Calculated properties

1. Ag1 In5 S8 in C2: r²SCAN+rVV10 rigidity modulus 15.3 GPa, elastic modulus (E) 40.1 GPa, ν 0.31, density 4.42 g/cm3, bulk modulus −V(∂P/∂V) 34.9 GPa, A^U 1.5; vs lab value: Ag1 In5 S8 (spinel, Fd-3m): density = 4.85 g/cm³ (directly measured, not X-ray)
2. Cl4 Gd1 Na1 in P$\bar{1}$: r²SCAN+rVV10 rigidity modulus 13.5 GPa, elastic modulus (E) 34.3 GPa, ν 0.27, density 3.59 g/cm3, bulk modulus −V(∂P/∂V) 24.0 GPa, A^U 0.76
3. Ag3 Ca4 Sn1 in R$\bar{3}$m: r2SCAN meta-GGA rigidity modulus 23.0 GPa, elastic modulus (E) 58.2 GPa, ν 0.26, density 4.85 g/cm3, bulk modulus −V(∂P/∂V) 40.9 GPa, A^U 0.43
4. C$_{9}$H$_{12}$O$_{3}$S in P2$_{1}$: r²SCAN+rVV10 rigidity modulus 6.5 GPa, elastic modulus (E) 16.9 GPa, ν 0.29, density 1.45 g/cm3, bulk modulus −V(∂P/∂V) 13.0 GPa, A^U 1.7
5. Ga$_{2}$(TeO$_{3}$)$_{3}$·3H$_{2}$O in R3c: r2SCAN meta-GGA rigidity modulus 27.9 GPa, elastic modulus (E) 70.5 GPa, ν 0.26, density 4.67 g/cm3, bulk modulus −V(∂P/∂V) 49.8 GPa, A^U 0.33
6. Sc4AlGe7 in I-4m2: r2SCAN meta-GGA rigidity modulus 61.0 GPa, elastic modulus (E) 148 GPa, ν 0.21, density 5.40 g/cm3, bulk modulus −V(∂P/∂V) 83.0 GPa, A^U 0.37
7. NiMnSbO6 in P-31c: r²SCAN+U rigidity modulus 68.7 GPa, elastic modulus (E) 180 GPa, ν 0.31, density 5.86 g/cm3, bulk modulus −V(∂P/∂V) 153 GPa, A^U 0.93
8. Sr$_{3}$Ru$_{2}$O$_{7}$ (bilayer strontium ruthenate) in I4/mmm: r2SCAN meta-GGA rigidity modulus 80.6 GPa, elastic modulus (E) 206 GPa, ν 0.28, density 6.08 g/cm3, bulk modulus −V(∂P/∂V) 156 GPa, A^U 0.32
9. Fe1 Nb1 Pd4 in Cmmm: r2SCAN meta-GGA rigidity modulus 68.2 GPa, elastic modulus (E) 182 GPa, ν 0.33, density 10.7 g/cm3, bulk modulus −V(∂P/∂V) 180 GPa, A^U 0.97
10. Bi2 Hf1 Mg1 Pt2 in I$\bar{4}$2d: r2SCAN meta-GGA rigidity modulus 42.3 GPa, elastic modulus (E) 112 GPa, ν 0.33, density 12.3 g/cm3, bulk modulus −V(∂P/∂V) 108 GPa, A^U 0.02
11. C3 O1 Sc8 Se4 in R$\bar{3}$m: r2SCAN meta-GGA rigidity modulus 86.6 GPa, elastic modulus (E) 210 GPa, ν 0.21, density 4.71 g/cm3, bulk modulus −V(∂P/∂V) 122 GPa, A^U 0.03
12. Hf3GaC in Cmcm: r2SCAN meta-GGA rigidity modulus 111 GPa, elastic modulus (E) 269 GPa, ν 0.21, density 12.1 g/cm3, bulk modulus −V(∂P/∂V) 156 GPa, A^U 0.20
13. Ir1 K2 Na2 O4 in P2$_{1}$/c: r2SCAN meta-GGA rigidity modulus 21.3 GPa, elastic modulus (E) 56.0 GPa, ν 0.32, density 4.43 g/cm3, bulk modulus −V(∂P/∂V) 50.9 GPa, A^U 1.3
14. Li5 Nb6 O18 in P1: r2SCAN meta-GGA rigidity modulus 63.3 GPa, elastic modulus (E) 158 GPa, ν 0.25, density 4.57 g/cm3, bulk modulus −V(∂P/∂V) 104 GPa, A^U 0.13
15. Au4 Ga1 Y5 in P4/mmm: r2SCAN meta-GGA rigidity modulus 35.2 GPa, elastic modulus (E) 93.3 GPa, ν 0.32, density 9.40 g/cm3, bulk modulus −V(∂P/∂V) 88.5 GPa, A^U 0.06
16. C$_{13}$H$_{15}$N$_{3}$O$_{2}$S in P$\bar{1}$: r²SCAN+rVV10 rigidity modulus 6.1 GPa, elastic modulus (E) 16.0 GPa, ν 0.32, density 1.46 g/cm3, bulk modulus −V(∂P/∂V) 14.2 GPa, A^U 1.6
17. Al5 Ba2 Ga3 in Ibam: r2SCAN meta-GGA rigidity modulus 41.1 GPa, elastic modulus (E) 99.3 GPa, ν 0.21, density 4.50 g/cm3, bulk modulus −V(∂P/∂V) 56.7 GPa, A^U 0.05
18. C2 Hf1 Te2 Zr3 in P3m1: r2SCAN meta-GGA rigidity modulus 98.2 GPa, elastic modulus (E) 240 GPa, ν 0.22, density 8.40 g/cm3, bulk modulus −V(∂P/∂V) 144 GPa, A^U 0.06
19. Cd1 Hg1 Te2 in Cm: r²SCAN+rVV10 rigidity modulus 13.4 GPa, elastic modulus (E) 36.5 GPa, ν 0.36, density 6.80 g/cm3, bulk modulus −V(∂P/∂V) 43.0 GPa, A^U 1.2
20. Al1 As2 Ti6 in P$\bar{6}$2m: r2SCAN meta-GGA rigidity modulus 71.1 GPa, elastic modulus (E) 181 GPa, ν 0.28, density 5.24 g/cm3, bulk modulus −V(∂P/∂V) 132 GPa, A^U 0.31
21. Nb2Pd8Pt in C2/m: r2SCAN meta-GGA rigidity modulus 78.4 GPa, elastic modulus (E) 209 GPa, ν 0.33, density 12.2 g/cm3, bulk modulus −V(∂P/∂V) 206 GPa, A^U 0.67
22. Ge1 Mn2 Ti1 in Fm$\bar{3}$m: r2SCAN meta-GGA rigidity modulus 53.1 GPa, elastic modulus (E) 134 GPa, ν 0.26, density 6.83 g/cm3, bulk modulus −V(∂P/∂V) 95.0 GPa, A^U 2.2
23. As2 Ca1 La1 Pd2 in P$\bar{3}$m1: r2SCAN meta-GGA rigidity modulus 36.7 GPa, elastic modulus (E) 96.3 GPa, ν 0.31, density 6.85 g/cm3, bulk modulus −V(∂P/∂V) 79.7 GPa, A^U 0.66
24. B2 Co3 U1 in P6/mmm: r2SCAN meta-GGA rigidity modulus 135 GPa, elastic modulus (E) 342 GPa, ν 0.26, density 11.3 g/cm3, bulk modulus −V(∂P/∂V) 241 GPa, A^U 0.10
25. CaNiAu in Imma: r2SCAN meta-GGA rigidity modulus 38.0 GPa, elastic modulus (E) 101 GPa, ν 0.33, density 9.13 g/cm3, bulk modulus −V(∂P/∂V) 98.3 GPa, A^U 0.65
26. Au2InGa in P21/m: r2SCAN meta-GGA rigidity modulus 25.8 GPa, elastic modulus (E) 70.6 GPa, ν 0.37, density 12.2 g/cm3, bulk modulus −V(∂P/∂V) 88.4 GPa, A^U 1.7
27. Ge1 O6 Pd2 in C2/m: r²SCAN+rVV10 rigidity modulus 53.7 GPa, elastic modulus (E) 134 GPa, ν 0.24, density 6.31 g/cm3, bulk modulus −V(∂P/∂V) 50.5 GPa, A^U 8.8
28. Mg2 Ni3 Sb1 in R$\bar{3}$m: r2SCAN meta-GGA rigidity modulus 60.5 GPa, elastic modulus (E) 155 GPa, ν 0.28, density 6.42 g/cm3, bulk modulus −V(∂P/∂V) 118 GPa, A^U 0.37
29. BaRhP in Cmce: r2SCAN meta-GGA rigidity modulus 28.2 GPa, elastic modulus (E) 75.4 GPa, ν 0.34, density 6.10 g/cm3, bulk modulus −V(∂P/∂V) 69.6 GPa, A^U 3.2
30. Ca1 Ga2 Te4 in I422: r²SCAN+rVV10 rigidity modulus 17.0 GPa, elastic modulus (E) 43.3 GPa, ν 0.27, density 5.30 g/cm3, bulk modulus −V(∂P/∂V) 31.0 GPa, A^U 1.8
31. Al1 Au3 In1 in P2$_{1}$/m: r2SCAN meta-GGA rigidity modulus 17.2 GPa, elastic modulus (E) 48.5 GPa, ν 0.41, density 12.8 g/cm3, bulk modulus −V(∂P/∂V) 83.2 GPa, A^U 1.8
32. B3 Fe2 in P6$_{3}$/mmc: r2SCAN meta-GGA rigidity modulus 173 GPa, elastic modulus (E) 434 GPa, ν 0.25, density 6.18 g/cm3, bulk modulus −V(∂P/∂V) 285 GPa, A^U 1.2